DFT results

r²SCAN gives a regular C-C bond site near the 4H-SiC/SiO2 interface (polar (0001)/(000-1) faces, model 4) (1.1 Å into the 4H-SiC from interface 1, the Si face, (0001), of 4H-SiC against SiO2, total charge 0, reaction: C-C + H2S → C-SH + H-C) (remark: one path at one site in one model; an end point may not be fully relaxed; more than one step, with one saddle converged; not checked against measurements) a forward barrier height of 3.05 eV. HSE06 predicts that an ordinary near-interface N atom in the Si3N4/Si(001) system (0.1 Å into the Si from interface 1, total charge +1, reaction: H in a bond of the channel → H on the interface's N) (remark: one path at one site in one model; not checked against measurements) has a forward barrier height of 1.12 eV. r²SCAN gives V_O near the interfaces of a HfO2/SiO2 bilayer on Si(110) (4.8 Å into the amorphous HfO2 from interface 2, the first interface of SiO2 with HfO2, total charge +1, reaction: H in the O vacancy → the vacancy + H on a nearby anion) (remark: one path at one site in one model; not checked against measurements) a forward barrier height of 2.86 eV. HISS predicts that Si dangling bond back-bonded to two Si and one O near the SiO2/Si(001) interface (1.2 Å into the Si from interface 1, total charge 0, reaction: Si-H → bare Si + H on a nearby anion) (remark: one path at one site in one model; the same calculation in HSE06 missed its lab check) has a forward barrier height of 3.42 eV. r2SCAN+rVV10 predicts that a Si dangling bond back-bonded to three O atoms near the interface of SiO2 on Si0.75Ge0.25(001) strained to Si (3.6 Å into the amorphous SiO2 from interface 2, total charge 0, reaction: Si• + H2S → Si-SH + H) (remark: one path at one site in one model; not checked against measurements) has a forward barrier height of 0.15 eV, a reverse barrier of 0.08 eV and a reaction energy ΔEr (EFS − EIS) of 0.06 eV. RPBE gives a dangling bond of Si3≡Si• type near the Si(001)/HfO2 interface (0.7 Å into the Si from interface 2, the lower (001) face of Si against HfO2, total charge 0, reaction: Si-H + H2O → Si-OH + H2) (remark: one path at one site in one model; an end point may not be fully relaxed; more than one step, with one saddle converged; not checked against measurements) a forward barrier height of 0.57 eV. LC-ωPBE predicts that •Si≡(Ge,O,Si) dangling bond near the interface of the HfO2/SiO2/Si0.5Ge0.5(001) stack with the Si0.5Ge0.5 strained to Si (0.4 Å into the Si0.5Ge0.5 from interface 4, the lower (001) face of Si0.5Ge0.5 against SiO2, total charge 0, reaction: among the atoms of Si• + HF, a step that breaks Hf-F and forms Si-F) (remark: one path at one site in one model; a more direct path may be much lower; the reactants have a lower arrangement; not checked against measurements) has a forward barrier height of 1.80 eV. HSE06 predicts that a Ge dangling bond (back-bonds to two Ge and one Si) near the interface of SiO2 on strain-relaxed Si0.25Ge0.75(001) (0.5 Å into the Si0.25Ge0.75 from interface 2, total charge 0, reaction: Ge-H + H′2 → Ge-H′ + HH′) (remark: one path at one site in one model; this method missed its lab check) has a forward barrier height of 2.96 eV, a reverse barrier of 2.27 eV and a reaction energy ΔEr (EFS − EIS) of 0.68 eV. r²SCAN predicts that an N dangling bond (backed by two Ga and one Al) near the interface of SiO2 on the polar faces of Al0.25Ga0.75N (0.8 Å into the Al0.25Ga0.75N from interface 2, the N face, (000-1), of Al0.25Ga0.75N against SiO2, total charge 0, reaction: N-H → bare N + H on a nearby anion) (remark: one path at one site in one model; not checked against measurements) has a forward barrier height of 1.37 eV, a reverse barrier of 0.16 eV and a reaction energy ΔEr (EFS − EIS) of 1.21 eV. r2SCAN+rVV10 predicts that a Ge dangling bond (backed by three Ge) near the interface of GeO2 on Ge(110) (0.8 Å into the Ge from interface 2, total charge 0, reaction: Ge• + H2 → Ge-H + H) (remark: one path at one site in one model; the released atom ends up bonded, not free; not checked against measurements) has a forward barrier height of 1.26 eV, a reverse barrier of 0.86 eV and a reaction energy ΔEr (EFS − EIS) of 0.40 eV. HISS predicts that an ordinary near-interfacial Si–Si bond in a SiO2-on-Si0.5Ge0.5(001) stack (Si0.5Ge0.5 strained to a∥ = a_Si) (1.6 Å into the Si0.5Ge0.5 from interface 1, total charge 0, reaction: Si-Si + HCl → Si-Cl + H-Si) (remark: one path at one site in one model; more than one step, with one saddle converged; not checked against measurements) has a forward barrier height of 1.61 eV and a reverse barrier of 1.09 eV. RPBE gives an O vacancy near the interface of amorphous SiO2 on β-Ga2O3(-201) (5.1 Å into the amorphous SiO2 from interface 1, total charge 0, reaction: Si-Si + H2O → Si-OH + H-Si) (remark: one path at one site in one model; an end point may not be fully relaxed; not checked against measurements) a forward barrier height of 0.91 eV.